Calculated properties

According to r2SCAN+rVV10, the reaction C2H5O* + H2O → EtOH + OH* at a full inhibitor layer of ethanol (bound by EtOH → C2H5O* + ½ H2; 5.7 per nm²) on Ru(0001) (clean surface) (cell footprint 1.57 nm²) (remark: this method missed its lab check on layers' densities and losses) has an energy of the adsorbed products relative to the separated reactants of -0.52 eV, a ΔE_rxn (separated reactants → separated products) of 0.42 eV and a reaction energy for desorption of the gaseous product of 0.94 eV.